Calculated properties

When the (110) facet of cubic Cs₂GeBr₆ (Fm3̄m) (11.3 Å film) is calculated with HSE, the mean distance to the nearest neighbour is 2.770 Å, the distance between the film's outermost nuclei is 11.18 Å and the shortest distance between two atoms is 2.451 Å.
When trigonal ScAgTe₂ (P3̄m1) is calculated with PET-MAD-S 1.6+D3(BJ) (machine-learned potential), the volume is 25.8 Å³ per atom.